Crystal  Space group  System  Theory  Remark  Work function [eV]
orthorhombic Ag₂In(010) surface  Pnma, orthorhombic  8.4 Å slab  r2SCAN  -  4.2
AuAsTe  -  (010) film, approximately 8 Å thick, indexed in the ordered unit cell, with Sb on the outermost As sites  LDA  -  4.5
PtGaSi  P4/nmm  (100) surface, 10.3 Å film  PBEsol  -  4.7
NiSe2  P-3m1  sheet, 2 layers  optB86b-vdW  -  5.2
rhombohedral Ru₂Rh₂Co₃(112̄0) surface  R3m, rhombohedral  6.5 Å slab  vdW-DF2  -  4.8
monoclinic SrN(001) surface  C2/m, monoclinic  19.9 Å slab  r2SCAN  -  1.7
Ir2Rh  Immm  (001) surface, 16.2 Å film  HISS  -  4.7
monoclinic AgGeSeS₂  C2/m, monoclinic  sheet, 2 monolayers  rVV10  -  5.7
MnFe₂PdNi₂  -  (110) film, approximately 7 Å thick, indexed in the ordered unit cell, with Pt on the outermost Mn sites  HSE06  -  4.4
hexagonal La₂Cu₃Al(101̄0) surface  P6₃/mmc, hexagonal  4.8 Å slab  vdW-DF3-opt1  -  2.7
tetragonal HfZr₂NbN₄(110) surface  P4/mmm, tetragonal  9.0 Å slab  PBEsol  -  2.5
hexagonal AlTiSiN(101̄0) surface  P6₃mc, hexagonal  9.8 Å slab  PBEsol  doubtful: a label or description may not fit the structure that was computed  3.8
orthorhombic HfTi₂O(100) surface  Cmmm, orthorhombic  11.4 Å slab  r2SCAN+D3(BJ)  -  4.0
Hf₂PtSe₄Te₂  -  I substituting for Te (I_Te) (next to 2 Hf and 1 Pt) in a sheet, site fraction 1/10  HSE06  doubtful  5.1
La₂PtPd  -  (11-20) film, parent-cubic {110} orientation, thickness of about 8 Å, with replacement of the outermost lanthanum by lutetium  HSE06  -  3.7
tetragonal BaRuIrGe₂(100) surface  I4̄m2, tetragonal  4.3 Å slab  PBEsol  -  3.7